First-principles data

formula & symmetry & system & functional & theoretical electronic band gap [eV] \\
\hline
monoclinic In3GaS4 & No. 8 & +2% (100) biaxial strain & PBEsol+D3(BJ) & 0.37 \\
monoclinic InTeBr & No. 12 & - & HSE06+D3(BJ) & 1.57 \\
orthorhombic WHfS4 & No. 35 & - & r2SCAN+D3(BJ) & 0.00 \\
orthorhombic HfMoWN3 & No. 44 & - & HSE06 & 0.00 \\
Li2MoTe4 & I-42m & - & HSE06 & 0.57 \\
rhombohedral B3Al5As3Sb5 & No. 160 & - & HSE06 & 0.00 \\
W3GaC2 & P63/mmc & -1.6% biaxial strain in the (0001) plane & HSE06 & 0.00 \\
monoclinic BaSbTe2F & No. 12 & - & r2SCAN+D3(BJ) & 0.60 \\